Computed values

- Ni2Si in Pnma, C migration by the interstitial mechanism, at the highest saddle for diffusion along [010], C next to 3 Si and 4 Ni: DFT (r2SCAN) lower local-mode energy ħω_⊥ of carbon transverse to the path (frozen host) 74 meV, higher vibrational energy ħω of C perpendicular to the migration path (host atoms fixed) 92 meV
- copper dialuminide (CuAl₂) in I4/mcm, carbon interstitial migration, at the highest-energy transition state for diffusion along [001], C coordinated by 5 Al and 2 Cu: DFT (r2SCAN) lower local-mode energy ħω_⊥ of carbon transverse to the path (frozen host) 54 meV, higher vibrational energy ħω of C perpendicular to the migration path (host atoms fixed) 86 meV
- iridium monosilicide (IrSi) in Pnma, carbon interstitial migration, highest saddle point for 3D diffusion, C coordinated by 3 Si and 1 Ir, host Si displaced from lattice sites: DFT (r2SCAN) lower local-mode energy ħω_⊥ of carbon transverse to the path (frozen host) 65 meV, higher vibrational energy ħω of C perpendicular to the migration path (host atoms fixed) 83 meV
- NiAl in Pm-3m, C migration by the interstitial mechanism, at the highest saddle for diffusion in three dimensions, C next to 2 Ni and 2 Al: DFT (r2SCAN) lower local-mode energy ħω_⊥ of carbon transverse to the path (frozen host) 84 meV, higher vibrational energy ħω of C perpendicular to the migration path (host atoms fixed) 88 meV
- Ti in P63/mmc, C migration by the interstitial mechanism, at the highest saddle for diffusion in three dimensions, C next to 6 Ti: DFT (r2SCAN) lower local-mode energy ħω_⊥ of carbon transverse to the path (frozen host) 58 meV, higher vibrational energy ħω of C perpendicular to the migration path (host atoms fixed) 86 meV
- nickel (Ni) in Fm-3m, carbon interstitial migration, ferromagnetic, highest transition state on the 3D diffusion path, C with 4 Ni neighbors: RPBE lower local-mode energy ħω_⊥ of carbon transverse to the path (frozen host) 79 meV, higher vibrational energy ħω of C perpendicular to the migration path (host atoms fixed) 79 meV
- Fe in Im-3m, C migration by the interstitial mechanism, ferromagnetic, at the highest saddle for diffusion in three dimensions, C next to 4 Fe: RPBE lower local-mode energy ħω_⊥ of carbon transverse to the path (frozen host) 82 meV, higher vibrational energy ħω of C perpendicular to the migration path (host atoms fixed) 82 meV
- cobalt monosilicide (CoSi) in P2₁3, C at a vacancy trap on the Si sublattice, C coordinated by 7 Co: DFT (r2SCAN) C vibrational energy ħω (lowest of three modes, frozen host lattice) 38 meV, second-lowest of the three local vibrational mode energies of C (host atoms fixed) 38 meV, highest vibrational mode energy ħω of C (host atoms fixed) 55 meV
- vanadium (V) in Im-3m, vacancy-trapped carbon, C coordinated by 6 V: DFT (r2SCAN) (remark: run without spin, though r2SCAN would give the crystal moments) C vibrational energy ħω (lowest of three modes, frozen host lattice) 72 meV, second-lowest of the three local vibrational mode energies of C (host atoms fixed) 74 meV, highest vibrational mode energy ħω of C (host atoms fixed) 88 meV
- dititanium nitride (Ti₂N) in P4₂/mnm, Cᵢ, a further low-energy defect structure, 6 Ti adjacent to the C atom, which lies 1.78 Å from the closest ideal Ti site: DFT (r2SCAN) C vibrational energy ħω (lowest of three modes, frozen host lattice) 55 meV, second-lowest of the three local vibrational mode energies of C (host atoms fixed) 75 meV, highest vibrational mode energy ħω of C (host atoms fixed) 98 meV